According to r²SCAN, an O atom (bonded to 4 Zn; 2.71 Å from the defect) at interstitial H (charge +1; as a hydroxyl; nearest metals Zn at 2.2 Å, Zn at 2.3 Å, Zn at 2.5 Å, Zn at 2.8 Å and Zn at 2.9 Å) in amorphous In-Zn mixed oxide with a molar In-to-Zn ratio of 1:5 (remark: not checked against measurements; a learned potential made the glass; without the cell's charged background, about 0.2 eV higher per unit of positive charge; with the core hole its sign may differ) has an initial-state O 1s binding-energy shift (relative to its element's mean in the defect-free film) of -0.02 eV and an initial-state O 1s binding-energy shift (relative to the same atom without the defect) of 0.12 eV. According to HISS, gold replacing silicon (AuSi) in β-SiC (total magnetic moment 2 μB for q = +1 and 3 μB for q = 0) (remark: this method missed its lab check) has a transition level above valence band (+1/0) of 0.68 eV and a transition level below conduction band (+1/0) of 2.07 eV. According to PBEsol on HSE06 geometries, Al on Ga's site next to Zn on Ga's site in β-Ga2O3 [C2/m] (charge 0, spin 1/2, on the Ga site with 4 O at a mean 1.84 Å and the Ga site with 6 O at a mean 2.00 Å, about C1 symmetry, nucleus: O with 3 Ga at 1.86 to 2.00 Å, 2.45 Å from the atom with the most spin) has an isotropic ¹⁷O hyperfine coupling a of -25.5 MHz, an axial ¹⁷O hyperfine coupling b (A∥ = a + 2b) of -32.5 MHz, a quadrupole coupling eQVzz/h of ¹⁷O of 2.14 MHz and a net spin on the atom (in its Voronoi cell) of 0.204 electrons. At the r²SCAN level, a nickel interstitial (Ni_i) in corundum (Al2O3) (total magnetic moment 0 μB for q = 0 and 1 μB for q = -1) (remark: one charge is never the lowest (negative U)) shows a mass-weighted displacement ΔQ between the charge states (0/-1) of 3.04 amu^½ Å and a largest displacement of an atom between the charge states (0/-1) of 0.46 Å. At the RPBE//rev-vdW-DF2 level, N2H4* dissociation to 2 NH2* on Pt(111) (remark: only an estimate, as no saddle converged) shows an activation barrier from the adsorbed reactant of 0.77 eV and an energy of the transition state relative to the gas-phase reactant of 0.01 eV. According to RPBE//rev-vdW-DF2, cyclo[CH2CH2CH2CH2CH2] adsorbed on Al/Cu-terminated η2-CuAl(001) (axes b < c < a) (remark: the same calculation in rev-vdW-DF2 missed its lab check) has an adsorption energy (negative if bound) of 0.19 eV and a formation energy (against CH4(g) and H2(g)) of 4.30 eV. According to r²SCAN, the nitrogen–magnesium complex (NO–MgAl) in rhombohedral LaAlO3 (lowest formation energy configuration for each q) (remark: rough, as the host's stress is far from linear; not checked against measurements) has a relaxation volume (charge +4, Fermi level at the valence band top) of 20.6 Å³, a relaxation volume (charge +4, Fermi level at the conduction band bottom) of 16.8 Å³, a slope of the formation energy with tensile biaxial strain in the (001) plane (charge +4, Fermi level at the valence band top) of -279 meV/%, a slope of the formation energy with tensile strain under uniaxial stress along [100] (charge +4, Fermi level at the valence band top, minimum over orientations) of -173 meV/% and a slope of the formation energy with tensile strain under uniaxial stress along [100] (charge +4, Fermi level at the valence band top, maximum over orientations) of 122 meV/%. At the HSE level, a manganese interstitial (Mn_i) in ordered In0.125Al0.875N [Cm] (atomically ordered alloy) shows a distance from the Mn atom to its nearest neighbour, N (charge +3) of 1.88 Å, a distance from the Mn atom to its nearest neighbour, N (charge +2) of 1.95 Å and a distance from the Mn atom to its nearest neighbour, N (charge 0) of 1.89 Å. According to spin-polarized r²SCAN+rVV10 on geometries relaxed without spin, a ferroelectric o-phase (Pca21) Hf0.5Zr0.5O2 (001) layer between two grounded Ti-terminated TiN (111) contacts (8 cation layers thick, ordered alloy, rock-salt TiN strained to match the film, abrupt interfaces, single domain, polarization referenced to cubic fluorite, 1/2 extra H per outermost cation at the top interface, polarization pointing toward that interface) (remark: not checked against measurements; the reference film became distorted at an interface; includes any change in the interface's reconstruction) has an energy change from the stoichiometric interface (relative to H2 at 0 K, uncorrected) of -0.64 eV per H added. At the LAK on r²SCAN geometries level, an O atom (bonded to 1 In and 2 Ga; 2.30 Å from the defect) at interstitial H (charge -1; as a hydroxyl; nearest metals Ga at 2.5 Å, In at 2.6 Å, In at 2.6 Å, Ga at 2.6 Å and In at 3.1 Å) in a-InGaZnO (In:Ga:Zn = 3:1:1) (remark: such values missed their lab check; a learned potential made the glass; metals trap two of the electrons, and in HSE06 such forms are almost never as stable as charge +1) shows a quadrupole coupling C_Q of ¹⁷O of 6.32 MHz. At the HSE level, the vacancy–oxygen complex (VB–ON) in c-BN (charge 0, spin 1, about C3v symmetry, nucleus: B with 4 N at 1.56 Å, 2.89 Å from the atom with the most spin, mean of 3 alike) (remark: in a test radical the isotropic part was over 25% off the all-electron value) shows a principal ¹¹B hyperfine value (smallest in size) of -0.27 MHz, a principal ¹¹B hyperfine value (middle in size) of -1.32 MHz, a principal ¹¹B hyperfine value (largest in size) of -1.52 MHz and a core-polarization part of the isotropic ¹¹B hyperfine coupling of 0.11 MHz. At the ωB97M-V//ωB97X-D3(BJ) level, gaseous Sc(NH2)(OEt) (name: amido(ethoxo)scandium) (remark: not checked against measurements) shows an adiabatic ionization energy of 5.62 eV. At the HSE level, Al on Si's site next to P on Si's site in HfSiO4 [I41/amd] (charge +1, spin 1/2, about Cs symmetry, nucleus: Hf with 8 O at 2.06 to 2.29 Å, 2.2 Å from the atom with the most spin) (remark: the isotropic part lacks core polarization) shows a principal ¹⁷⁷Hf hyperfine value (smallest in size) of -13.1 MHz, a principal ¹⁷⁷Hf hyperfine value (middle in size) of -13.4 MHz and a principal ¹⁷⁷Hf hyperfine value (largest in size) of -15.7 MHz. At the r²SCAN level, copper replacing tin (CuSn) in cassiterite (SnO2) (total magnetic moment 3 μB for q = 0 and 2 μB for q = -1) (remark: the spin is unsure; from an extrapolated curve; such values missed their lab check) shows a relaxation energy (charge 0, from the geometry of charge -1) of 0.33 eV and a Huang Rhys factor (charge 0, from the geometry of charge -1) of 5.4. At the r²SCAN+rVV10 level, the band of the bend of OH bonded to Hf (one mode per cell) at the reacting site after the step Hf-O-H* + SiH(NMe2)3 → Hf-O-SiH(NMe2)2* + HNMe2 (earlier: HfCl4 binds at O-H and loses Cl as HCl, then H2O replaces the grafted group's Cl with OH, releasing HCl (three times)) on Q³ α-cristobalite SiO2(101) surface (4.9 SiOH nm⁻²) (1.6 nm² supercell) (remark: such values missed their lab check in r2SCAN+rVV10; the product may have lower forms; less sure, as it couples to atoms that were held) shows a harmonic wavenumber of 642 cm-1 and a harmonic wavenumber with D in place of H of 475 cm-1. According to r²SCAN+rVV10, a top Zn atom (originally bonded to 4 Cl) carrying 1 tfac (the surface has 1 Cl fewer; tfac = trifluoroacetylacetonate) on (100)-oriented δ-ZnCl2 surface (surface unit cell of 1.82 nm²) has a Bader charge of the Zn atom of 1.24 e, a total Bader charge of the ligands of -0.68 e, an outward displacement of the Zn atom of -0.15 Å, a length of the Zn atom's shortest bond to the surface of 2.25 Å and a number of the Zn atom's remaining bonds to the surface of 3. At the rev-vdW-DF2//r²SCAN+rVV10 level, the reaction Ga(C2H5)3(g) → Ga(C2H5)2* + C2H5* (dissociative adsorption; Ga(C2H5)2 goes to the N atom and C2H5 to the In atom) at two bonded surface atoms (bare In and bare N) on InN(10-10) clean surface (surface cell area 1.61 nm²) (remark: not checked against measurements) shows an adsorption energy before reaction (negative if bound) of -1.78 eV and a reaction energy (from the separated reactants to the product) of -2.51 eV. According to r²SCAN+rVV10, the reaction H* + H* → H2(g) (recombinative desorption) at two bonded surface atoms (B-H and N-H) on otherwise adsorbate-free GaN(10-10) surface (surface cell area 1.32 nm²) has a H-H distance at the transition state (a bond that the reaction forms) of 0.97 Å, a B-H distance at the transition state (a bond that the reaction breaks) of 1.46 Å, a N-H distance at the transition state (a bond that the reaction breaks) of 1.46 Å and a lower bound on the transition state's imaginary frequency of 1352 cm-1. According to r²SCAN+rVV10, the fluorinated anatase TiO2 (001) surface bearing 4.7 terminal F/nm², after 0.8 O/nm² were each substituted by 2 F (surface unit cell of 1.28 nm²) (remark: a rebuilt layer, which a real surface needn't reach) has a mean Bader charge (added F bonded to 1 Ti) of -0.59 e and a mean F-Ti bond length (added F bonded to 1 Ti) of 1.750 Å. According to HSE, interstitial Ag in monoclinic As2Se3 [P21/c] (with the pure elements as reservoirs) (remark: a lower state may be missing; not checked against measurements) has a formation energy with Fermi level in mid gap of 0.35 eV, a most stable charge with Fermi level in mid gap of 1 e, a formation energy with Fermi level at valence band top (charge +1) of -0.67 eV and a formation energy with Fermi level at valence band top (charge -1) of 2.84 eV. At the rev-vdW-DF2 level, Me-amd* on Al-terminated NiAl(100) (1.49 nm² cell, Me-amd: N,N'-dimethylacetamidinate) (remark: not checked against measurements; a forced packing, past saturation) shows a mean formation energy per adsorbate (4.7 per nm², against CH4(g), NH3(g) and H2(g)) of 3.38 eV. At the r²SCAN with semicore states level, a Zn atom (bonded to 4 O at 1.93 to 2.06 Å) in a-InGaZnO (In:Ga:Zn = 3:2:1) (defect-free, melt-quenched sample 8) (remark: such values missed their lab check; a learned potential made the glass) shows a quadrupole coupling C_Q of ⁶⁷Zn of -20.7 MHz. At the r²SCAN molecular dynamics level, the recoil ejection of F from the surface of initially bare amorphous InGaZnO4, with O replaced by 2 F at 0.9 per nm² (kick along the outward normal to the F atom, which has 1 F-In and 1 F-Ga bonds to the surface and is outermost, 1.16 nm² cell at 0 K, one trajectory after a recoil of 6.613 eV) (remark: a learned potential made the glass) shows a magnetic moment within the F's atomic spheres (at 6.74 fs) of 0.00 μB, a magnetic moment within the F's atomic spheres (at 14.35 fs) of 0.00 μB, a magnetic moment within the F's atomic spheres (at 21.78 fs) of 0.00 μB, a magnetic moment within the F's atomic spheres (at 32.32 fs) of 0.29 μB, a magnetic moment within the F's atomic spheres (at 44.68 fs) of 0.42 μB and a magnetic moment within the F's atomic spheres (at 58.57 fs) of 0.49 μB. According to G0W0@ωB97X-D3(BJ)//ωB97X-D3(BJ), gaseous ReOCl (name: chlorooxorhenium) (remark: not checked against measurements) has a binding energy of occupied level 13 (counted from the highest, with levels of like energy grouped) of 25.4 eV and a binding energy of occupied level 14 (counted from the highest, with levels of like energy grouped) of 29.4 eV. At the HSE06-D3(BJ) on r²SCAN+rVV10 geometries level, a MoSSe/MoSSe bilayer in AbA AbA stacking whose lower layer has its Se side up and upper layer its Se side down, sequence S-Mo-Se then Se-Mo-S from the bottom (biaxial strain of -4%, stacking sequence read from the bottom up, capital letters denote anions) (remark: not checked against measurements; sensitive to the layer spacing, which this method didn't relax) shows an energy relative to AbA BcB stacking of 109.88 meV per unit cell. At the B3LYP-D4/C-PCM with no outer waters level, [Fe(CH2N5)(CH3N5)(OH)2(H2O)2](aq) (octahedral, sextet, ligand bound by 2 ring N, protonated at ring N; ligand, in any protonation state: 5-aminotetrazolate) shows a shortest bond length from Fe to the ligand's ring N of 2.113 Å, a longest bond length from Fe to the ligand's ring N of 2.154 Å, a shortest bond length from Fe to hydroxide of 1.890 Å, a longest bond length from Fe to hydroxide of 1.906 Å, a shortest bond length from Fe to water of 2.223 Å and a longest bond length from Fe to water of 2.280 Å. According to r²SCAN with semicore states, a Ga atom (bonded to 4 O at 1.81 to 1.87 Å) (the highest in coupling of 3 such) in a-InGaZnO (In:Ga:Zn = 2:3:1) (defect-free, melt-quenched sample 7) (remark: such values missed their lab check; a learned potential made the glass) has a quadrupole coupling C_Q of ⁷¹Ga of 15.8 MHz. At the HSE level, N on S's site in 2H-MoS2 [P63/mmc] (2H polytype, at the measured lattice, charge -1, C3v symmetry, local vibrational mode: the 2nd highest of 3, 2-fold degenerate) shows a harmonic wavenumber of 557 cm-1. According to HSE06 on r²SCAN+rVV10 geometries, a SnS-type single-layer SnSiSSe (top sublayer Si + S, bottom sublayer Sn + Se) (structure relaxed starting from a polar configuration) (remark: not checked against measurements; another form is lower than the polar one) has a valence band maximum relative to the vacuum above (at Γ) of -5.910 eV and a conduction band minimum relative to the vacuum above (at Y) of -4.656 eV. According to optB86b-vdW on r²SCAN geometries, Fe on Rh's site in RhSi [Pnma] (remark: not checked against measurements) has a solution energy (against bulk Fe and bulk Rh) of 1.17 eV. According to r²SCAN ΔSCF, Sc on Al's site next to a vacancy of Al in wurtzite AlN [P63mc] (charge -3, atom: N with 3 Al at 1.78 to 1.80 Å, 2.1 Å from the defect) (remark: such values missed their lab check) has a core-level N 1s binding-energy shift (relative to the perfect crystal) of -2.98 eV, an initial-state part of the N 1s shift (relative to the perfect crystal) of -2.90 eV and a final-state (screening) part of the N 1s shift (relative to the perfect crystal) of -0.08 eV. At the PBEsol on r²SCAN geometries level, copper replacing titanium (CuTi) in TiSi [Pnma] (chemical-potential range limited by precipitation of the pure elements or by vacancies forming spontaneously, without other compounds as competing phases) (remark: not checked against measurements) shows a solution energy (Ti-rich, Cu from bulk Cu) of 2.97 eV and a solution energy (Si-rich, Cu from bulk Cu) of 1.26 eV.